Simulation summary

BN (boron nitride) [F-43m, #216] | r2SCAN+rVV10 | bulk modulus B: 395 GPa [experiment: bulk modulus 400 GPa (cubic)]
titanite-type CaSi2O5 [C2/c, #15] | PET-OMAD, Reuss's bound at 300 K, on a structure that the potential relaxed and DFT didn't | bulk modulus B: 155 GPa [experiment: bulk modulus 178.2 GPa (titanite A2/a, isothermal, A2/a phase stable above about 0.2 GPa, K' fixed at 4, high-pressure X-ray diffraction)]